Q: What does OFR2 give for monoclinic KAuS$_3$ (space group #15)?
A: The calculated band gap is 1.88 eV.

Task: estimate the r²SCAN result for neutral Va$_\text{N}$ (next to 3 Cr and 3 V) in hexagonal CrV$_2$WN$_4$ (space group #187) (32-atom supercell).
Answer: density of states within about 0.4 eV of the Fermi level 0.441 states/eV per atom

Task: estimate the HSE06 result for a (110)-oriented tetragonal Y$_5$CuIn$_4$ surface (space group #123) (4.9 Å slab) (remark: doubtful: it includes the strain energy of another functional's geometry).
Answer: surface energy 0.94 J/m²

Task: estimate the r²SCAN result for neutral Hf$_\text{Sn}$ in hexagonal Hf$_6$RhSn$_2$ (space group #189) (27-atom simulation cell, with respect to the elemental phases).
Answer: formation energy 1.50 eV

Task: estimate the HSE06 result for Sn$_\text{Ga}$ (site 1 of 2) in orthorhombic Ga$_4$Al$_3$P$_7$ (space group #44) (substituted fraction x = 1/8) (remark: doubtful: it includes the strain energy of another functional's geometry).
Answer: substitution energy 2.12 eV

Q: What does PBEsol give for a (001)-oriented orthorhombic YNiAl$_3$ surface (space group #62) (21.1 Å slab)?
A: The work function is 3.01 eV.

Q: What does PBEsol give for trigonal AgZnIn (space group #156)?
A: The bulk modulus is 73 GPa.

Task: estimate the HSE03+SOC result for a (10$\bar{1}$0)-oriented hexagonal Zn$_3$S$_2$Te surface (space group #186) (6.8 Å slab).
Answer: calculated smallest direct gap 1.327 eV

Task: estimate the HSE06 result for TiGeO4 (space group I-4m2).
Answer: calculated smallest direct gap 4.342 eV

Q: What does HSE06 give for a (100)-oriented film of Pd$_5$Au$_7$ (t$_{film}$ ≈ 13 Å, surface ∥ parent {10-12}_hex)?
A: The calculated band gap is 0.00 eV.

Task: estimate the r²SCAN result for monoclinic NbVW$_2$Ti$_4$C$_8$ (space group #12).
Answer: density of states within about 0.4 eV of the Fermi level 0.357 states/eV per atom and energy of mixing from NbWTi2C4 and VWTi2C4 in the R-3m structure 6.508 meV/atom

Q: What does r²SCAN give for orthorhombic Ta$_3$NbS$_8$ (space group #71)?
A: The mean distance from Ta to its 6 nearest neighbours is 2.446 Å.

Task: estimate the HSE12s result for neutral H$_\text{i}$ in tetragonal Ca$_5$Ge$_3$H (space group #140) (36-atom supercell).
Answer: density of states within about 0.4 eV of the Fermi level 0.384 states/eV per atom

Task: estimate the r²SCAN result for trigonal Sr$_3$AsP (space group #156).
Answer: hole mass (harmonic mean over directions) 0.406 m_e

Q: What does MS1 give for monoclinic In$_2$GeGa$_2$Te$_5$ (space group #8)?
A: The density of states within about 0.4 eV of the Fermi level is 0.345 states/eV per atom.

Q: What does PBEsol give for tetragonal Ti$_2$W$_2$N$_3$ (space group #139)?
A: The density of states within about 0.4 eV of the Fermi level is 0.359 states/eV per atom.

Task: estimate the LDA result for Ge$_\text{Sn}$ in hexagonal Sc$_5$Sn$_3$ (space group #193) (substituted fraction x = 1/12).
Answer: density of states within about 0.4 eV of the Fermi level 0.780 states/eV per atom

Q: What does LDA give for a two-dimensional structure of trigonal manganese disulfide (space group #164) (1-layer-thick film)?
A: The ionization energy is 5.76 eV.

Task: estimate the r²SCAN result for orthorhombic CuFeCoGe$_2$ (space group #51).
Answer: formation energy 0.04 eV per atom

Q: What does LDA give for P substituting for N in Zr3InN2 (space group P63/mmc) (1 in 12)?
A: The density of states within about 0.4 eV of the Fermi level is 0.471 states/eV per atom.

Task: estimate the LDA result for a two-dimensional structure of monoclinic PbGe$_2$Br$_6$ (space group #12) (3-layer slab).
Answer: ionization energy 6.71 eV

Task: estimate the SCAN+rVV10 result for Zn$_\text{Al}$ (site 1 of 3) in tetragonal CuAl$_5$ (space group #123) (substituted fraction x = 1/20) (remark: doubtful: it includes the strain energy of another functional's geometry).
Answer: substitution energy -0.08 eV

Task: estimate the PBEsol result for a (100)-oriented film of Cd$_2$HgTe$_3$ (t$_{film}$ ≈ 14 Å, surface ∥ parent {11-20}_hex).
Answer: electron affinity 4.16 eV

Q: What does BEEF-vdW give for Nb2WMoSe8 (space group P3m1)?
A: The density of states within about 0.4 eV of the Fermi level is 0.403 states/eV per atom.